[HSE06] TlScMo₂O₈(10-10) slab (space group P-3m1), terminated by O (out of MoO₂), with MoO (out of MoO₂) and 2 O beneath, from the bulk band edges: electron affinity = 5.04 eV